First-principles data

| compound | symmetry | system | experimental value | method | result |
|---|---|---|---|---|---|
| (001)-oriented clinopyroxene magnesium metagermanate surface | - | thickness t = 7.6 Å | - | rigid-ion Morse (force field) | surface energy 1.70 J/m² |
| (100)-oriented CoNiGeSi surface | P2_1, #4 | thickness t = 4.6 Å | - | DFT-PBE | work function 4.59 eV |
| 2H-cadmium diiodide | P-3m1, #164 | two-dimensional structure, 2-layer stack | - | PBEsol+D3(BJ) | ionization energy 6.11 eV |
| (11-20)-oriented wurtzite cadmium monosulfide surface | - | thickness t = 10.3 Å | - | PET-OMAD-S (machine-learned potential) | surface energy 0.39 J/m² |
| SnSi4C5 | P3m1, #156 | substitutional boron impurity at the carbon site (site 1 of 5), B doping level: 5% | - | DFT-PBE | lattice parameter along the a axis 3.200 angstrom; lattice parameter c 13.24 angstrom; mean dopant-site bond length (CN = 4) 1.973 angstrom; ΔV_atom/V_atom 1.007 % |
| indium gallium arsenide InGa4As5 | Imm2, #44 | (100) facet, thickness t = 8.3 Å | Ga0.8In0.2As (alloy, F-43m): band gap 1.13 eV (film, 300 K, direct; epitaxial single crystal on (100) GaAs, n = 1e17-1e18 cm-3, electroreflectance) | HSEsol | computed minimum direct energy gap 1.671 eV |
| AgAlTe2 | P3m1 | - | - | DFT-PBEsol | electronic density of states near the Fermi level (within about 0.2 eV) 0.194 states/eV per atom; average band velocity magnitude at EF 2.913 10⁵ m/s |
| sederholmite (nickel monoselenide) | - | substitutional indium impurity at the nickel site, 1 of 16 replaced | - | MACE-MPA-0 (machine-learned potential) | substitution energy 0.71 eV |